First-principles data

We ran LDA on rhombohedral Au2NiSr (R3m, #160) and found that its average volume per atom is 21.2 A^3/atom.
We ran r2SCAN on tetragonal InCd2KSe4 (I-42m, #121) (+3% equibiaxial strain in (001)) and found that its lowest Γ-point phonon frequency excluding acoustic modes (imaginary reported as negative) is 42.15 cm-1.
When orthorhombic AlPd2Mg2 (Immm, #71) is calculated with PET-OMAD-S (machine-learned potential) (remark: without LO-TO splitting), the maximum zone-center phonon frequency (no LO-TO splitting) is 373 cm-1.
When Rb2HfBr6 (Fm-3m) is calculated with r2SCAN, the computed band gap is 3.60 eV.
When Hf2TiGeO8 (Cmmm) is calculated with DD-PBE0, the computed minimum vertical band gap is 3.617 eV.
We ran HSE12 on Mo3S2Te4 (P3m1) and found that its computed band gap is 0.00 eV.
When HfTiSi (P4/nmm) is calculated with WC, the density of states N(E) averaged over approximately E_F ± 0.2 eV is 0.839 states/eV per atom.
We ran r2SCAN on rhombohedral Al2In2P3As (R3m, #160) (uniaxially strained by -1% along [0001]) and found that its computed minimum vertical band gap is 1.584 eV.